Calculated properties

We ran r2SCAN+rVV10 on C₁₂H₁₇N₃O₂ [P1̄] and found that its calculated bandgap energy is 2.85 eV.

When PaNd₃K₃S₈ [R3̄m] is calculated with r2SCAN+rVV10, the net magnetic moment excluding 4f moments is 1 μB per formula unit and the magnetisation excluding the 4f contribution is 0.027 T.

When CuNa₂CsO₂ [I4/mmm] is calculated with r2SCAN, the volume is 17.6 Å3/atom.

When Al₂Mn₅SiB₂ [P4/mbm] is calculated with r2SCAN, the Al local moment is -0.05 Bohr magnetons, the Si local moment is -0.07 Bohr magnetons and the B local moment is -0.13 Bohr magnetons.

We ran r2SCAN on AlGa₅Ru₆ [Cmmm] and found that its bare intraband plasma frequency ħω_p is 6.81 eV, its minimum Drude plasma frequency over polarization directions is 6.61 eV, its first (lowest) plasmon energy is 1.99 eV, its width of the transparency window above the plasmon is 0.00 eV, its quasi-static Q_LSPR (−ε1/ε2) at 633 nm is 0.20 and its solar-weighted absorptance of an optically thick sample is 34 %.

We ran r2SCAN on Cu3Ag [P21/m] and found that its reflectance (λ = 450 nm) is 59 %, its reflectance (λ = 550 nm) is 69 %, its reflectance (λ = 633 nm) is 74 % and its reflectance (λ = 650 nm) is 77 %.

We ran r2SCAN on Ca4Pt2Cu [R-3m] and found that its elastic constant C11 is 83.5 GPa, its elastic constant C12 is 42.2 GPa, its elastic constant C13 is 38.6 GPa, its elastic constant C33 is 77.9 GPa, its elastic constant C44 is 28.2 GPa and its elastic constant C14 is 3.4 GPa.

We ran r2SCAN on CaMg2Ag2Sn2 [R-3m] and found that its resistivity–mean free path product along the worst axis is 32.3 ×10⁻¹⁶ Ω m².

We ran r2SCAN on SnAgMg [I4/mmm] and found that its volume is 21.7 Å3/atom.

We ran r2SCAN on Al₃Rh₂Y [P6/mmm] and found that its absorption cross section per unit volume of a small sphere in water from 400 to 700 nm is 25 μm²/μm³ and its absorption cross section per unit volume of a small sphere in water from 700 to 1350 nm is 6.7 μm²/μm³.

We ran r2SCAN+rVV10 on SnFr₂P₂ [Ibam] and found that its calculated minimum direct band gap is 1.70 eV, its calculated band gap with SOC is 1.38 eV and its calculated SOC-corrected minimum direct gap is 1.70 eV.

We ran r2SCAN on CuTi₁₀Sb₅ [I422] and found that its imaginary dielectric function ε2 (interband only) at 3 eV is 14 and its imaginary dielectric function ε2 (interband only) at 5 eV is 9.8.

We ran r2SCAN on Mg3Ir8B6 [Fmmm] and found that its average Bader volume of Mg is 6.1 Å3, its average Bader volume of Ir is 19.6 Å3 and its average Bader volume of B is 7.4 Å3.

When YScO2(O2) [Cm] is calculated with GW (G0W0@r2SCAN), the calculated minimum direct band gap is 6.34 eV, the quasiparticle residue at the top of the valence band is 0.77, the quasiparticle weight at the conduction band minimum is 0.80, the calculated band gap with SOC is 6.19 eV and the calculated SOC-corrected minimum direct gap is 6.34 eV.

When HfTiSnC [P63mc] is calculated with r2SCAN, the resistivity–mean free path product along the worst axis is 28.0 ×10⁻¹⁶ Ω m².

When IrRh₃K₄S₈ [R3̄m] is calculated with r2SCAN, the 3p orbital population per S atom (occupied states) is 4.7 and the band center ε_3p − E_VBM of occupied S states is -3.40 eV.